First-principles data

At the r²SCAN level, the (102) surface of BaH(OH) (Pnma) shows a surface energy of 0.43 J/m2.
According to r²SCAN+U, a (201)-oriented AlMnBiO₅ surface (Pbam) has a surface energy of 1.04 J/m2.
At the r²SCAN level, the (01-1) surface of Ni7PtGe8 (P-1) (no spin) shows a surface energy of 1.39 J/m2.
According to r²SCAN, a (100)-oriented SrKBAs₂O₈ surface (Cc) has a surface energy of 0.55 J/m2.